- (2×2)-O/Ru(0001) (0.25 ML, hcp hollow), surface O atom (bonded to 3 Ru, and to Hf of the adsorbate; 0.2 Å above the adsorbate-free surface's top heavy atom) beside the adsorbed product of the step Hf(NMe2)4 → Hf(NMe2)3* + NMe2*, adsorbate coverage of 0.99 per nm²: r2SCAN on r2SCAN+rVV10 geometries (remark: the product may have lower forms) ground-state QTAIM charge of O -1.05 e, Bader charge on core-ionised O, counting the hole's positive charge -0.74 e